[DFT (r2SCAN)] wurtzite gallium nitride (#186), Cd substitutional on Ga paired with a native Ga interstitial, q = +2 (remark: such values missed their lab check, which had only other elements): Ga 2p binding energy shift relative to defect-free bulk in the initial-state approximation (single atom 1.1 Å from the defect centre) = 1.94 eV, Ga 2p core-electron binding energy shift ΔCEBE referenced to defect-free bulk (initial-state model, mean of 2 atoms at a distance of 3.0 Å from the defect centre) = 1.33 eV, Ga 2p core-electron binding energy shift ΔCEBE referenced to defect-free bulk (initial-state model, mean of 2 atoms at a distance of 3.2 Å from the defect centre) = 1.10 eV, Ga 2p core-electron binding energy shift ΔCEBE referenced to defect-free bulk (initial-state model, mean of 2 atoms at a distance of 3.4 Å from the defect centre) = 0.84 eV, Ga 2p binding energy shift relative to defect-free bulk in the initial-state approximation (single atom 3.6 Å from the defect centre) = 1.10 eV
[HSE06-D3(BJ)//r²SCAN+rVV10] Si(100)-2×1 with the dangling bond of every dimer atom saturated by one H, etch step I2(g) → I (held as an anion, near the surface but with no covalent bond to it) + I (on a further Si), with the surface's Si-Si parted, and Si-H formed (the first reaction of I2 near the Si-Si back bond of (*Si)SiI3; once the site has reacted with 2 HI), 1.18 nm² supercell (remark: not checked against measurements): adsorption energy E_ads before reaction (negative = exothermic) = -0.67 eV, product energy relative to the separated reactants = -0.20 eV
[RPBE-D3(0) on r²SCAN+rVV10 geometries] lone F atom on free-standing monolayer h-BN with a four-atom defect hole consisting of one N site and its three neighbouring sites, permeation TS (remark: bonds of the sheet break open): total spin moment Ms = 1 μ_B
[binary-encounter-Bethe (BEB) theory on G0W0 levels//ωB97X-D3(BJ)] gaseous ZnMe(OtBu), name: (tert-butoxo)(methyl)zinc (remark: not checked against measurements): total electron ionization cross section at 10 eV = 0.0751 Å², total electron ionization cross section at 12 eV = 0.565 Å², total electron ionization cross section at 15 eV = 2.33 Å², total electron ionization cross section at 20 eV = 6.47 Å², total electron ionization cross section at 30 eV = 12.6 Å², total electron ionization cross section at 50 eV = 17.9 Å²